We ran r2SCAN on an W atom inserted into amorphous Zr2Al2O7 (charge +6, mean over cells' lowest sites) (remark: this method missed its lab check; a learned potential made the glass) and found that its nearest-neighbour distance from W is 1.81 angstrom.
We ran r2SCAN on W interstitial at the 90° Shockley partial dislocation in Si (elemental silicon) (Fd-3m, #227) (Burgers vector 1/6⟨112⟩, line along ⟨110⟩, glide plane (111), core structure: glide set, with the single-period reconstruction, one defect per 15.4 Å of line) and found that its nearest-neighbour distance of W in the bulk, charge state 0 is 2.44 angstrom, its Löwdin atomic charge on W in the bulk (q = 0) is 0.04 e and its defect-induced volume change upon relaxation in the bulk, charge 0 is 2.5 Å^3.
When an extra W atom in amorphous Si3N4 (charge +1, mean over cells' lowest sites) is calculated with r2SCAN (remark: this method missed its lab check; a learned potential made the glass; the guest binds to a flaw of the glass in some cells), the nearest-neighbour distance from W is 2.00 angstrom.
When W interstitial in hydrogenated amorphous silicon carbonitride (a-SiCN:H, 39 at.% H) (charge +2, mean over cells' lowest sites) is calculated with r2SCAN (remark: this method missed its lab check; the glass is a bond-switching model), the nearest-neighbour distance from W is 1.69 angstrom.
When W replacing Si at the C-core Frank partial of vacancy type in SiC (carborundum) (P63mc, #186) (4H polytype, Burgers vector 1/4[0001], line along ⟨11-20⟩, fault plane (0001), lowest core structure found, one defect per 12.3 Å of line) is calculated with r2SCAN, the nearest-neighbour distance of W in the bulk, charge state +1 is 1.98 angstrom, the Löwdin atomic charge on W in the bulk (q = +1) is 1.18 e and the Hirshfeld magnetic moment of W in the bulk in charge state +1 is 0.67 μB.